Calculated properties

formula & symmetry & method & remark & result \\
\hline
In3AlO6 & Cmc21 & MS0 & doubtful & reciprocal of the direction-averaged inverse hole effective mass 1.803 m_0 \\
NpFe2Si2 & I4/mmm & LDA (VWN) & - & net magnetization 0.55 μB/atom \\
Bi2S7Sr2 & Imma & GAM & doubtful & D(E) averaged from about 0.4 eV below to about 0.4 eV above EF 0.286 states/eV per atom \\
Li3NbS3Se & R3m & HSE06 & - & calculated VBM–CBM gap 3.66 eV \\